formula; symmetry; system; functional; remark; axial ⁹³Nb hyperfine coupling b (A∥ = a + 2b) [MHz]
monoclinic ZrO2; P21/c; Nb on Zr's site next to a vacancy of O, charge 0, spin 1/2, on the O site with 4 Zr at a mean 2.21 Å, about C1 symmetry, nucleus: Nb with 6 O at 2.04 to 2.26 Å, part of the defect and with the most spin; DD-PBE0 on HSE06 geometries; "transition-metal guests' couplings missed their lab check; the orbital term is left out, and may be large"; -89.0